## Ru (space group P63/mmc), ordered alloy with Mn substituting for 1 of 16 Ru atoms, cell formula Ru15Mn, SG P-6m2, charge 0, tensile axis [0001], other σ_ij = 0
r²SCAN results
σ_true (tension, ε = 11.2%): 35.0 GPa
σ_true (tension, ε = 12.5%): 34.6 GPa
σ_true (tension, ε = 15%): 34.3 GPa
σ_true (tension, ε = 17.5%): 32.6 GPa